| formula | symmetry | theory | result |
|---|---|---|---|
| Cr3 Mo1 Na3 O8 | C2/m, monoclinic | r²SCAN+U | conduction-band effective mass 2.40 m0 |
| Hf3 Ni2 Zr2 | C2/m, monoclinic | r²SCAN | modulus of rigidity (G) 44.5 GPa; Young's modulus 119 GPa; lateral contraction ratio ν 0.34; ρ_calc 10.3 g/cm³; modulus of hydrostatic compression 123 GPa; universal elastic anisotropy index 0.13 |
| Ca2La4Sb3N2 | I4/mmm | r²SCAN+rVV10 | Sb 5p electron count per atom (filled states) 4.1; antimony 5p band centre (filled states only, Fermi level at zero) -2.18 eV; N 2p electron count per atom (filled states) 4.1; nitrogen 2p band centre (filled states only, Fermi level at zero) -2.66 eV |
| Br1 Dy1 O4 W1 | P-1, triclinic | r²SCAN | mean Bader charge on dysprosium atoms 2.26 e; mean Bader charge on tungsten atoms 3.01 e; mean Bader charge on oxygen atoms -1.14 e; mean Bader charge on bromine atoms -0.70 e |
| In4 Ni1 Rh1 Sr2 | Amm2, orthorhombic | r²SCAN | spectral width of the hyperbolic regime 0.00 eV; absorptive part ε_2 of the interband dielectric function averaged from 800 to 2500 nm 32 |
| Bi2 Pb1 Se4 | R-3m, rhombohedral | r²SCAN+rVV10 shifted to the HSE06 gap | refractive index at 589 nm (E ⊥ c) 5.93; refractive index at 589 nm for light polarized along c 4.77 |
| Mn1 O8 Ra1 S2 | C2/m, monoclinic | r²SCAN+U | effective mass of electrons at an angle of 6° to the normal of the (100) plane 0.51 m0; electron effective mass perpendicular to that direction 0.54 m0 |
| Cs1 Li1 Np1 Te3 | Cmcm, orthorhombic | r²SCAN+rVV10 | splitting between the top valence band and the next same-spin band 0.00 eV |
| Ni9Pt2Cu | P4/mmm | r²SCAN | size of the spin moment per platinum atom with spin-orbit interaction included 0.37 μB; net μ_spin (SOC) 7.51 μB per formula unit |
| K2Al2Sb2O7 | P-3m1 | r²SCAN shifted to the HSE06 gap | direct-transition absorption onset at α = 1 × 10⁴ cm⁻¹ 4.77 eV; computed blueshift of the absorption onset from the bandgap 0.25 eV; direct-transition absorption onset at α = 10 × 10⁴ cm⁻¹ 4.88 eV; absorption coefficient at 589 nm from direct transitions 0.00 per μm; ideal solar cell efficiency η (thickness L = 0.5 μm, direct absorption) 0.0 % |
| RbLiCeBr6 | P-31c | r²SCAN+rVV10 | bromine 4p band centre (filled states only, valence band top at zero) -0.90 eV |
| ordered Na1.5Li0.5SnO3 | C2/m, monoclinic | r²SCAN | conduction-band effective mass 0.37 m0 |
| YTiBO5 | C2/c | r²SCAN | conduction-band effective mass 1.70 m0 |
| Cr1 Cu3 F8 | C2, monoclinic | HSE06 | computed energy band gap 0.07 eV |
| Ge1 La4 Pd1 | Pmmn, orthorhombic | r²SCAN | Ge 4s electron count per atom (filled states) 1.3; germanium 4s band centre (filled states only, Fermi level at zero) -8.12 eV; Ge 4p electron count per atom (filled states) 2.8; germanium 4p band centre (filled states only, Fermi level at zero) -2.07 eV |
| Cu1 Zn1 Zr1 | Immm, orthorhombic | r²SCAN | unscreened Drude plasma energy 4.79 eV; minimum unscreened plasma energy over polarizations 2.99 eV; lowest plasmon excitation energy 14.80 eV; localised surface plasmon Q factor (−ε_1/ε_2) for 633 nm light 0.28; absorptance averaged over the solar spectrum in the opaque limit 38 %; fraction of daylight transmitted by a 10-nm-thick film 19 % |
| Al6 Gd1 Y1 | P-6m2, hexagonal | r²SCAN | Al 3p electron count per atom (filled states) 2.1; aluminum 3p band centre (filled states only, Fermi level at zero) -3.17 eV |
| Al2 Ba3 Ga4 | C2/m, monoclinic | r²SCAN | σ_abs/V for a small spherical nanoparticle in water at λ = 400–700 nm 14 μm²/μm³; σ_abs/V for a small spherical nanoparticle in water at λ = 700–1350 nm 6.1 μm²/μm³ |
| Ag1 Cl6 Cs1 Os1 | C2, monoclinic | r²SCAN+rVV10 | splitting between the top valence band and the next same-spin band 0.02 eV |
| HfPt6Cu5 | Cmmm | r²SCAN | real part of the relative permittivity at 633 nm -4.0; optical dielectric constant (imaginary part, 633 nm) 19 |
| K3OAt | Pm-3m | HSE06 | computed smallest direct band-gap energy E_g,dir 1.92 eV; computed E_g^SOC 1.89 eV; computed direct band gap with SOC 1.89 eV |
| Bi4 N3 P1 Sr12 | Im-3m, cubic | r²SCAN+rVV10 | mean Bader charge on strontium atoms 1.36 e; mean Bader charge on bismuth atoms -2.04 e; mean Bader charge on phosphorus atoms -2.06 e; mean Bader charge on nitrogen atoms -2.05 e |
| Ho1 Rb3 Se6 Y2 | C2/m, monoclinic | r²SCAN+rVV10 | first-neighbor distance r(Ho–Se) 2.87 Å; first-neighbor distance r(Y–Se) 2.88 Å; first-neighbor distance r(Rb–Se) 3.40 Å |
| Cu2Ga2Te3S | C2 | r²SCAN+rVV10 | modulus of rigidity (G) 30.3 GPa; Young's modulus 78.6 GPa; lateral contraction ratio ν 0.29; ρ_calc 5.76 g/cm³; modulus of hydrostatic compression 63.7 GPa; universal elastic anisotropy index 0.73 |